{"formula": "GSO (Gd₂SiO₅)", "case": "(010) face, top layer O, then GdO", "xc": "DFT-r2SCAN", "outer atoms move out from slab middle (O) [Å]": -0.10}